formula; system; theory; remark; result
an O vacancy near the interface of HfO2/SiO2 on Si(001) (model 2); 2.0 Å into the amorphous HfO2 from interface 3, the second interface of SiO2 with HfO2, at a site bonded to 3 Hf; TASK; "one site in one model; one charge is only metastable; the glass itself may hold the carrier; the defect moves or rebonds away from this site; a lower structure may be missing; the same calculation in HSE06 missed its lab check"; trap energy ET − EV for the +2/0 transition, referenced to the Si valence band 1.74 eV
N on Si's site near the interface of nitrided SiO2 on Si(001); Si side of interface 1, d = 7.6 Å; TASK; "one site in one model; the same calculation in HSE06 missed its lab check"; "trap energy ET − EV for the +1/0 transition, referenced to the Si valence band 0.06 eV; trap energy ET − EV for the 0/-1 transition, referenced to the Si valence band 0.77 eV"